Calculated properties

r2SCAN+rVV10 run on H-covered Si(111), reaction Si3H8(g) + H* → Si2H5* + SiH4(g) (exchange with a surface group; the molecule's Si atom gives one of its own H atoms to the leaving group, and takes the surface's) at a surface Si atom, 1.15 nm² cell finished: length of the new Si-Si bond in the product = 2.35 Å, newly formed Si–H bond distance in the final state = 1.49 angstrom